Simulation summary

| Compound | Theory | Remark | Result |
|---|---|---|---|
| elementary step cyclo[CCCH2CH2CCHCH2CH2]* → cyclo[CCCH2CH2CCCH2CH2]* + H* on the Ir(211) surface | r2SCAN+rVV10//rev-vdW-DF2 | the same calculation in rev-vdW-DF2 missed its lab check; a much lower path may exist | E_TS − E_IS, with the adsorbed reactant as initial state 1.40 eV |
| the reaction cyclo[CH(O)CHCH2CH2CHCH]* → cyclo[CH(O)CHCH2CHCHCH]* + H* on Rh(211) | r2SCAN+rVV10//rev-vdW-DF2 | the same calculation in rev-vdW-DF2 missed its lab check; the slab's lower magnetic state isn't used | E_TS − E_IS, with the adsorbed reactant as initial state 0.15 eV |
| the reaction MoNI3* → MoI3* + N* on Mo/N-terminated β-Mo2N(001) | rev-vdW-DF2 | this method missed its lab check; the program warned about an electronic state; the barrier may be far too high, as the path may not begin at the reactant's lowest pose; only an estimate, as no saddle converged | E_TS − E_IS, with the adsorbed reactant as initial state 1.08 eV |
| dissociation step CH3C(ad) → CH3(ad) + C(ad) on δ-Ni2Si(100) with nickel termination (unit cell with b < a < c) | optB88-vdW//rev-vdW-DF2 | the same calculation in rev-vdW-DF2 missed its lab check | E_TS − E_IS, with the adsorbed reactant as initial state 1.27 eV |
| PFO(ads) → PO(ads) + F(ads) on the Mo(110) surface | optB88-vdW//rev-vdW-DF2 | the same calculation in rev-vdW-DF2 missed its lab check | E_TS − E_IS, with the adsorbed reactant as initial state 0.55 eV |
| SiH2Cl2(ads) → SiH2Cl(ads) + Cl(ads) on the W(110) surface | rev-vdW-DF2 | this method missed its lab check; it probably has a faster way to split | E_TS − E_IS, with the adsorbed reactant as initial state 0.03 eV; E_TS relative to the gas-phase reactant -2.71 eV |
| SiHCl(ads) → SiCl(ads) + H(ads) on tetragonal MoSi2(110) (Mo/Si termination) | optB88-vdW//rev-vdW-DF2 | the same calculation in rev-vdW-DF2 missed its lab check; the path may rise further; the barrier may be far too high, as the path may not begin at the reactant's lowest pose; only an estimate, as no saddle converged | E_TS − E_IS, with the adsorbed reactant as initial state 0.47 eV |
| dissociation of adsorbed PO into adsorbed O and P on Ru(10-15) | optB88-vdW//rev-vdW-DF2 | the same calculation in rev-vdW-DF2 missed its lab check | E_TS − E_IS, with the adsorbed reactant as initial state 0.48 eV |